Within HSE06, K on As's site in α-As2Te3 (space group C2/m) (on the 4i site with 3 Te neighbours at a mean 2.67 Å, with the pure elements as reservoirs) (remark: a lower state may be missing; not checked against measurements) is found to have an energy of defect formation with the Fermi level at the gap centre of -0.98 eV, a defect charge state q (EF at midgap) of -2 e and an E_f(q = -2, EF = E_VBM) of -0.25 eV. Bi_Mo in 2H-MoSe2 (each chemical potential set to the energy per atom of the pure element) was studied in r2SCAN+rVV10 with HSE06 band edges (remark: not converged with the cell's size; not checked against measurements), where its energy of defect formation with the Fermi level at the gap centre equals 4.94 eV and its defect charge state q (EF at midgap) equals -1 e. H_i in α-Bi2Se3 (each chemical potential set to the energy per atom of the pure element) was studied in rev-vdW-DF2 with HSE06 band edges (remark: a lower state may be missing; not checked against measurements), where its energy of defect formation with the Fermi level at the gap centre equals 0.43 eV and its defect charge state q (EF at midgap) equals 1 e. Within r2SCAN+rVV10 with HSE06 band edges, Se_S in galena (PbS) (space group Fm-3m) (each chemical potential set to the energy per atom of the pure element) (remark: not checked against measurements) is found to have an energy of defect formation with the Fermi level at the gap centre of 0.05 eV and a defect charge state q (EF at midgap) of 0.00 e. Within rev-vdW-DF2 with HSE06 band edges, Ni_Ge in α-quartz GeO2 (space group P3121) (each chemical potential set to the energy per atom of the pure element) (remark: not checked against measurements) is found to have an energy of defect formation with the Fermi level at the gap centre of 4.85 eV and a defect charge state q (EF at midgap) of 0.00 e. Within rev-vdW-DF2 with HSE06 band edges, Cd_Sb in orthorhombic Sb2S3 (Wyckoff position 4c, 6-fold coordinated by S, mean distance 2.84 Å, elemental reservoirs) (remark: not checked against measurements) is found to have an energy of defect formation with the Fermi level at the gap centre of -0.20 eV and a defect charge state q (EF at midgap) of -1 e. Mg_Al in cubic InAl3P4 (space group P-43m) (ordered compound, μi set to the pure elements) was studied in HSE06 (remark: not checked against measurements), where its energy of defect formation with the Fermi level at the gap centre equals 0.60 eV, its defect charge state q (EF at midgap) equals -1 e and its E_f(q = -1, EF = E_VBM) equals 1.81 eV. Pt_i in 3R-MoS2 (space group R3m) (each chemical potential set to the energy per atom of the pure element) was studied in HSE06 (remark: a lower state may be missing; a hybrid suits this metal reservoir poorly; not checked against measurements), where its energy of defect formation with the Fermi level at the gap centre equals 1.78 eV, its defect charge state q (EF at midgap) equals 0.00 e and its E_f(q = 0, EF = E_VBM) equals 1.78 eV. Ce_Hf in HfZrO4 (space group P21) (ordered compound, μi set to the pure elements) was studied in r2SCAN with HSE06 band edges (remark: not checked against measurements), where its energy of defect formation with the Fermi level at the gap centre equals 0.89 eV and its defect charge state q (EF at midgap) equals 0.00 e. Within HSE06, Sb_Se in tetragonal MgZnSe2 (space group P-4m2) (ordered compound, μi set to the pure elements) (remark: not checked against measurements) is found to have an energy of defect formation with the Fermi level at the gap centre of 3.25 eV, a defect charge state q (EF at midgap) of 0.00 e, an E_f(q = +3, EF = E_VBM) of 1.76 eV, an E_f(q = +2, EF = E_VBM) of 2.11 eV, an E_f(q = +1, EF = E_VBM) of 2.50 eV and an E_f(q = 0, EF = E_VBM) of 3.25 eV. Ti_Zn in cubic Zn4SeS3 (space group P-43m) (ordered compound, μi set to the pure elements) was studied in r2SCAN with HSE06 band edges (remark: not checked against measurements), where its energy of defect formation with the Fermi level at the gap centre equals -0.24 eV and its defect charge state q (EF at midgap) equals 1 e. A vanadium dopant on a Cd site in wurtzite CdSe (space group P63mc) (each chemical potential set to the energy per atom of the pure element) was studied in r2SCAN+rVV10 with HSE06 band edges (remark: not checked against measurements), where its energy of defect formation with the Fermi level at the gap centre equals -0.12 eV and its defect charge state q (EF at midgap) equals 1 e. A vanadium dopant on an Al site in rhombohedral perovskite LaAlO3 (each chemical potential set to the energy per atom of the pure element) was studied in r2SCAN with HSE06 band edges (remark: not checked against measurements), where its energy of defect formation with the Fermi level at the gap centre equals 1.51 eV and its defect charge state q (EF at midgap) equals 1 e. Within r2SCAN with HSE06 band edges, B on Nb's site in ferroelectric LiNbO3 (space group R3c) (in the growth that favours it most, with chemical potentials relative to the elements of -4.92 eV for B and -7.57 eV for Nb) (remark: not checked against measurements) is found to have an energy of defect formation with the Fermi level at the gap centre of 2.41 eV. Pb_Mg in MgAl2O4 spinel (each chemical potential set to the energy per atom of the pure element) was studied in r2SCAN with HSE06 band edges (remark: not checked against measurements), where its energy of defect formation with the Fermi level at the gap centre equals 6.71 eV and its defect charge state q (EF at midgap) equals 0.00 e. Within rev-vdW-DF2 with HSE06 band edges, Sn_Sb in tetragonal GaAlSb2 (space group P-4m2) (ordered compound, μi set to the pure elements) (remark: not checked against measurements) is found to have an energy of defect formation with the Fermi level at the gap centre of 0.69 eV and a defect charge state q (EF at midgap) of -1 e. Sr_Al in cubic Al4Sb3As (space group P-43m) (ordered compound, μi set to the pure elements) was studied in r2SCAN+rVV10 with HSE06 band edges (remark: not converged with the cell's size; not checked against measurements), where its energy of defect formation with the Fermi level at the gap centre equals 0.52 eV and its defect charge state q (EF at midgap) equals -1 e. Within rev-vdW-DF2 with HSE06 band edges, a vanadium dopant on a Pb site in tetragonal PbTiO3 (space group P4mm) (each chemical potential set to the energy per atom of the pure element) (remark: not checked against measurements) is found to have an energy of defect formation with the Fermi level at the gap centre of -0.66 eV and a defect charge state q (EF at midgap) of 1 e. F on O's site in Zn2SnO4 (space group P4122) (on the 8d site with 3 Zn + 1 Sn neighbours at a mean 2.04 Å, with the pure elements as reservoirs) was studied in HSE06 (remark: not checked against measurements), where its energy of defect formation with the Fermi level at the gap centre equals -1.84 eV, its defect charge state q (EF at midgap) equals 1 e and its E_f(q = +1, EF = E_VBM) equals -3.50 eV. Within r2SCAN+rVV10 with HSE06 band edges, La on Pb's site in rock-salt PbSe (space group Fm-3m) (with the pure elements as reservoirs) (remark: not checked against measurements) is found to have an energy of defect formation with the Fermi level at the gap centre of -4.04 eV and a defect charge state q (EF at midgap) of 1 e. Within r2SCAN with HSE06 band edges, N_O in tetragonal HfSiO4 (space group I41/amd) (each chemical potential set to the energy per atom of the pure element) (remark: not checked against measurements) is found to have an energy of defect formation with the Fermi level at the gap centre of 4.33 eV and a defect charge state q (EF at midgap) of -1 e. Bi_Zn in orthorhombic MgZnO2 (space group Pmc21) (ordered compound, μi set to the pure elements) was studied in r2SCAN with HSE06 band edges (remark: not checked against measurements), where its energy of defect formation with the Fermi level at the gap centre equals 1.82 eV and its defect charge state q (EF at midgap) equals 1 e. Bi on Al's site in YAG (Y3Al5O12) (space group Ia-3d) (on the 16a site with 6 O neighbours at a mean 1.92 Å, with the pure elements as reservoirs) was studied in rev-vdW-DF2 with HSE06 band edges (remark: not checked against measurements), where its energy of defect formation with the Fermi level at the gap centre equals 7.18 eV and its defect charge state q (EF at midgap) equals 0.00 e. Within HSE06, Ni_i in cubic Dy2O3 (space group Ia-3) (each chemical potential set to the energy per atom of the pure element) (remark: a lower state may be missing; a hybrid suits this metal reservoir poorly; the guest's 4f shell is frozen; not checked against measurements) is found to have an energy of defect formation with the Fermi level at the gap centre of 1.80 eV, a defect charge state q (EF at midgap) of 2 e, an E_f(q = +3, EF = E_VBM) of -3.81 eV, an E_f(q = +2, EF = E_VBM) of -3.66 eV, an E_f(q = +1, EF = E_VBM) of -0.91 eV and an E_f(q = 0, EF = E_VBM) of 2.92 eV. Nb on Al's site in InAlP2 (space group P-4m2) (with the pure elements as reservoirs) was studied in HSE06 (remark: a hybrid suits this metal reservoir poorly; not checked against measurements), where its energy of defect formation with the Fermi level at the gap centre equals 1.77 eV, its defect charge state q (EF at midgap) equals 0.00 e, its E_f(q = +2, EF = E_VBM) equals 0.79 eV, its E_f(q = +1, EF = E_VBM) equals 0.98 eV, its E_f(q = 0, EF = E_VBM) equals 1.77 eV and its E_f(q = -1, EF = E_VBM) equals 3.86 eV. Ba_Ga in zinc blende GaP (each chemical potential set to the energy per atom of the pure element) was studied in HSE06 (remark: not checked against measurements), where its energy of defect formation with the Fermi level at the gap centre equals 2.50 eV, its defect charge state q (EF at midgap) equals -1 e, its E_f(q = 0, EF = E_VBM) equals 2.59 eV and its E_f(q = -1, EF = E_VBM) equals 3.63 eV. Sr on Zn's site in zinc-blende ZnS (space group F-43m) (with the pure elements as reservoirs) was studied in rev-vdW-DF2 with HSE06 band edges (remark: not converged with the cell's size; not checked against measurements), where its energy of defect formation with the Fermi level at the gap centre equals -0.72 eV and its defect charge state q (EF at midgap) equals 0.00 e. Within rev-vdW-DF2 with HSE06 band edges, Pd_Bi in monoclinic BiSbTe3 (space group P2/m) (ordered compound, μi set to the pure elements) (remark: an unsure finite-size correction; not checked against measurements) is found to have an energy of defect formation with the Fermi level at the gap centre of 0.67 eV and a defect charge state q (EF at midgap) of -1 e. Within rev-vdW-DF2 with HSE06 band edges, Ca_Ce in ceria (CeO2) (each chemical potential set to the energy per atom of the pure element) (remark: not checked against measurements) is found to have an energy of defect formation with the Fermi level at the gap centre of 4.20 eV and a defect charge state q (EF at midgap) of -2 e. Sc_In in monoclinic InAl7N8 (space group Cm) (ordered compound, μi set to the pure elements) was studied in rev-vdW-DF2 with HSE06 band edges (remark: not checked against measurements), where its energy of defect formation with the Fermi level at the gap centre equals -3.60 eV and its defect charge state q (EF at midgap) equals 0.00 e. C_Al in cubic Ga3AlP4 (space group P-43m) (ordered compound, μi set to the pure elements) was studied in r2SCAN with HSE06 band edges (remark: not checked against measurements), where its energy of defect formation with the Fermi level at the gap centre equals 5.03 eV and its defect charge state q (EF at midgap) equals 1 e. Within HSE06, K replacing Zn in zinc-blende ZnSe (space group #216) (chemical potentials referenced to the elemental phases) (remark: not checked against measurements) is found to have an energy of defect formation with the Fermi level at the gap centre of 1.75 eV, a defect charge state q (EF at midgap) of -1 e, an E_f(q = +1, EF = E_VBM) of 1.91 eV, an E_f(q = 0, EF = E_VBM) of 2.36 eV and an E_f(q = -1, EF = E_VBM) of 2.96 eV.